Computed values

formula; symmetry; case; functional; remark; formation energy [eV/atom]; experiment
HfAl2SrO6; P4/mmm; -; DFT-PBE; doubtful: it includes the strain energy of another functional's geometry; -2.98; -
AlRuCo; F-43m; -; SevenNet-0 (machine-learned potential); -; 0.27; -
TiSiC2; P3m1; P3m1 order with 12% unlike pairs; PET-OMAD-S (machine-learned potential); -; -0.15; -
Ta2Br; C2/m; -; DFT (r2SCAN); -; 0.12; -
CrRbF5; P1; -; PBE+U; -; -2.89; -
ZrSiC2; R3m; -; DFT-PBEsol; -; 0.03; -
GeScSbTe4; R3m; -; DFT (LDA); doubtful: it includes the strain energy of another functional's geometry; -0.47; -
Cu2ClI; P4mm; -; r2SCAN+D4; -; -0.42; -
YNbO4; P-4m2; -; DFT-PBE; -; -2.96; -
InAuCa6; C2/m; -; r2SCAN+rVV10; doubtful: it includes the strain energy of another functional's geometry; -0.29; -
Ta4C3Si; P63/mmc; -; DFT-PBEsol; -; -0.64; -
MgPbSe2; P3m1; -; DFT (LDA); -; -0.66; -
Pt2WS6; -; 2D slab; DFT-PBE; doubtful: it includes the strain energy of another functional's geometry; -0.03; -
Ge3Sn3N8; P-6; -; PET-OMAD-S+D3(BJ) (machine-learned potential); -; -0.04; -
Al5ScN6; P3m1; -; PET-MAD-S 1.6 (machine-learned potential); -; -1.64; -
Fe4Ir4La3B6; Fmm2; -; DFT-PBEsol; -; -0.54; -
GaTlSSe; P3m1; -; PBE+D3(BJ); -; -0.37; -
Al5P3Sb2; R3m; -; DFT (r2SCAN); -; -0.47; -
RbAu4In6; P-6m2; -; PET-OMat-S (machine-learned potential); -; -0.28; -
HgSr; Pm-3m; -; MS2; doubtful: it includes the strain energy of another functional's geometry; -0.55; -
Mo2HfN3; C2/m; C2/m order with 33% unlike pairs; DFT-PBE; -; -0.74; -
Ti2MoZrO8; C222; -; LAK; doubtful: it includes the strain energy of another functional's geometry; -3.12; -
WTeO6; P4/mmm; -; DFT-PBEsol; -; -1.51; -
Al2ScBiO6; I-42m; -; SevenNet-l3i5+D3(BJ) (machine-learned potential); -; -2.67; -
Zn2PbSe3; Immm; -; DFT-PBE; doubtful: it includes the strain energy of another functional's geometry; -0.39; -
Al2Ba3Si2; Immm; -; rVV10; doubtful: it includes the strain energy of another functional's geometry; -0.39; -
CoTe; P63/mmc; -; SevenNet-0 (machine-learned potential); -; -0.10; formation enthalpy = -37.6 kJ/mol (NiAs type, 298 K)
Li3Sn2Bi2; C2/m; -; DFT-PBE; doubtful: it includes the strain energy of another functional's geometry; -0.19; -
In3Pd3Cu2Au4; P3m1; -; DFT (LDA); doubtful: it includes the strain energy of another functional's geometry; 0.09; -
PtTiHfSe6; P3m1; -; PBE+D3(BJ); -; -0.92; -
WTiO5; Cc; -; DFT-PBE; -; -2.47; -
GaCuAsBr; I212121; -; DFT-PBE; -; -0.24; -